First-principles data

We ran r²SCAN ΔSCF on a Sb-on-Ga substitution in alpha-gallium nitride (charge 0, atom: N with 3 Ga at 1.94 to 1.97 Å and 1 Sb at 2.09 Å, 2.1 Å from the defect) (remark: such values missed their lab check) and found that its EB(N 1s) − EB(N 1s, perfect crystal) is 0.08 eV, its initial-state component of the nitrogen 1s XPS chemical shift, referenced to the defect-free host is 0.35 eV and its screening contribution to the N 1s binding-energy shift with respect to the pristine crystal is -0.27 eV.

We ran PBE0-D3(BJ)//ωB97X-D3(BJ) on the gas-phase dissociative ionization e⁻ + CpH → Cp⁺ + H + 2 e⁻ (parent molecule: cyclopentadiene) and found that its minimum energy thermochemically required for the reaction at 0 K is 11.56 eV.

When polar orthorhombic (Pca21) Hf0.5Zr0.5O2 with Sr on 3.12% of the cation sites and compensating vacancies on 1.56% of the O sites ((111) film at -1% biaxial strain, one quasi-random Zr16Hf15SrO63 cell, single domain, axis 1 the long one and 3 along the polarization as counted from fluorite) is calculated with DFT (r2SCAN) (remark: not checked against measurements), the stiffness tensor element c44 is 89 GPa, the stiffness tensor element c55 is 86 GPa and the stiffness tensor element c66 is 120 GPa.

When GaN (wurtzite), Zn content 8.33% and Zr content 8.33% of cation sites (stress-free, Ga40Zn4Zr4N48 SQS supercell, one configuration, monodomain) is calculated with DFT-PBEsol (remark: not checked against measurements), the stiffness tensor element c11 is 309 GPa, the stiffness tensor element c12 is 131 GPa, the stiffness tensor element c13 is 103 GPa, the stiffness tensor element c33 is 316 GPa and the stiffness tensor element c44 is 79 GPa.